Calculated properties

At the r2SCAN+rVV10 level, a substrate-free HfO2 film 8 cation layers thick, cut parallel to the (011) plane of the monoclinic P21/c crystal (with 2 H2O taken up on each face per 37 Å² cell) (remark: not checked against measurements) shows a (d_1,2 − d_bulk)/d_bulk for cation planes numbered from the surface (mean over both sides of the slab) of 0.9 %, a (d_2,3 − d_bulk)/d_bulk for cation planes numbered from the surface (mean over both sides of the slab) of -0.9 %, a (d_3,4 − d_bulk)/d_bulk for cation planes numbered from the surface (mean over both sides of the slab) of 1.5 % and a (d_4,5 − d_bulk)/d_bulk for cation planes numbered from the surface (mean over both sides of the slab) of -0.1 %. According to r2SCAN+rVV10, a freestanding (11-20)-oriented film of wurtzite AlN (P63mc, 10 cation layers thick) (with 1 NH3 taken up on each face per 27 Å² cell) (remark: not checked against measurements) has a (d_1,2 − d_bulk)/d_bulk for cation planes numbered from the surface (mean over both sides of the slab) of -5.5 %, a (d_2,3 − d_bulk)/d_bulk for cation planes numbered from the surface (mean over both sides of the slab) of 1.1 %, a (d_3,4 − d_bulk)/d_bulk for cation planes numbered from the surface (mean over both sides of the slab) of -0.2 %, a (d_4,5 − d_bulk)/d_bulk for cation planes numbered from the surface (mean over both sides of the slab) of 0.1 % and a (d_5,6 − d_bulk)/d_bulk for cation planes numbered from the surface (mean over both sides of the slab) of 0.0 %. At the r2SCAN+rVV10 level, a free-standing (111) film of 5 cation layers cut from monoclinic (P21/c) ZrO2 (with 2 × (O replaced by 2 F) on each face per 49 Å² cell) (remark: not checked against measurements) shows a (d_1,2 − d_bulk)/d_bulk for cation planes numbered from the surface (mean over both sides of the slab) of 0.5 % and a (d_2,3 − d_bulk)/d_bulk for cation planes numbered from the surface (mean over both sides of the slab) of 0.0 %. According to r2SCAN+rVV10, a polar o-phase (Pca21) Hf0.5Zr0.5O2 (011) film with 3 layers of metal ions and vacuum on both sides (polar axis c, Hf and Zr in alternate planes, bare, faces named by its polarization as cut) (remark: this method missed its lab check; the film left that phase as it relaxed, and what it became depends on the search) has a Δd_1,2/d_bulk (cation layers counted from the positive-polarization face) of -0.2 % and a Δd_2,3/d_bulk (cation layers counted from the positive-polarization face) of -12.1 %. According to r2SCAN+rVV10, an isolated slab of 6 cation layers cleaved from bulk rutile GeO2 (P42/mnm) along the (100) plane (bare) (remark: this method missed its lab check) has a (d_1,2 − d_bulk)/d_bulk for cation planes numbered from the surface (mean over both sides of the slab) of 0.0 %, a (d_2,3 − d_bulk)/d_bulk for cation planes numbered from the surface (mean over both sides of the slab) of 0.3 % and a (d_3,4 − d_bulk)/d_bulk for cation planes numbered from the surface (mean over both sides of the slab) of 0.1 %. According to r2SCAN+rVV10, a free-standing β-Ga2O3 (001) slab (C2/m phase) with 6 cation layers (indexed on a 12.2 × 3.0 × 5.8 Å cell, 2×1 cell, with 2 NH3 taken up on each face per 37 Å² cell) (remark: not checked against measurements; sensitive to the arrangement of H) has an interlayer relaxation between cation layers 1 and 2 relative to the bulk (numbered from the surface with the higher vacuum level) of 0.0 %, an interlayer relaxation between cation layers 2 and 3 relative to the bulk (numbered from the surface with the higher vacuum level) of 0.0 %, an interlayer relaxation between cation layers 3 and 4 relative to the bulk (numbered from the surface with the higher vacuum level) of -0.1 %, an interlayer relaxation between cation layers 4 and 5 relative to the bulk (numbered from the surface with the higher vacuum level) of 0.0 % and an interlayer relaxation between cation layers 5 and 6 relative to the bulk (numbered from the surface with the higher vacuum level) of 0.0 %. According to r2SCAN+rVV10, a freestanding (100) film of orthorhombic TiO2 (brookite, space group Pbca) with a thickness of 6 cation layers (indexed on a 9.2 × 5.4 × 5.1 Å cell, at -2% biaxial strain, bare) (remark: this method missed its lab check) has a (d_1,2 − d_bulk)/d_bulk for cation planes numbered from the surface (mean over both sides of the slab) of -3.0 %, a (d_2,3 − d_bulk)/d_bulk for cation planes numbered from the surface (mean over both sides of the slab) of 0.0 % and a (d_3,4 − d_bulk)/d_bulk for cation planes numbered from the surface (mean over both sides of the slab) of -0.6 %. According to r2SCAN+rVV10, a (100) slab in vacuum with 3 cation layers cleaved from bulk θ-Al2O3 (space group C2/m) (indexed on a 11.8 × 2.9 × 5.6 Å cell, bare) (remark: this method missed its lab check) has an interlayer relaxation between cation layers 1 and 2 relative to the bulk (numbered from the surface with the higher vacuum level) of 3.2 % and an interlayer relaxation between cation layers 2 and 3 relative to the bulk (numbered from the surface with the higher vacuum level) of 0.1 %. According to r2SCAN+rVV10, a freestanding (0001)-oriented film of wurtzite GaN (P63mc, 10 cation layers thick) (2×2 cell, with 3 × (OH⁻ added on the positive face and H⁺ added on the negative face) per 35 Å² cell) (remark: not checked against measurements) has a Δd_1,2/d_bulk (cation layers counted from the positive-polarization face) of -0.2 %, a Δd_2,3/d_bulk (cation layers counted from the positive-polarization face) of 0.0 %, a Δd_3,4/d_bulk (cation layers counted from the positive-polarization face) of -0.1 %, a Δd_4,5/d_bulk (cation layers counted from the positive-polarization face) of -0.1 %, a Δd_5,6/d_bulk (cation layers counted from the positive-polarization face) of 0.0 % and a Δd_6,7/d_bulk (cation layers counted from the positive-polarization face) of 0.0 %. At the r2SCAN+rVV10 level, a freestanding (0001)-oriented film of wurtzite ZnO (P63mc, 5 cation layers thick) (bare, faces named by its polarization as cut) (remark: this method missed its lab check; the film left that phase as it relaxed, and what it became depends on the search) shows a Δd_1,2/d_bulk (cation layers counted from the positive-polarization face) of -8.8 %, a Δd_2,3/d_bulk (cation layers counted from the positive-polarization face) of -7.0 %, a Δd_3,4/d_bulk (cation layers counted from the positive-polarization face) of -6.7 % and a Δd_4,5/d_bulk (cation layers counted from the positive-polarization face) of -8.9 %.